Simulation summary

Q: What does r2SCAN give for Mn3FePt4 [P2/m]?
A: The density of states N(E) averaged over approximately E_F ± 0.2 eV is 0.448 states/eV per atom, the spin polarization ratio near the Fermi energy is -31.54 % and the largest local magnetic moment (spin contribution) is 3.969 Bohr magnetons.

Q: What does optB88-vdW give for Al2As3B2N [Amm2]?
A: The calculated E_g is 0.00 eV.

Q: What does rev-vdW-DF2 give for S3Se5Ti3V [P3m1]?
A: The average volume per atom is 20.2 Å³/atom.

Q: What does HSE06 give for Cd3MgSSe3 [P3m1] ((0001) biaxial strain, ε = -4.5%)?
A: The average volume per atom is 26.0 Å³/atom.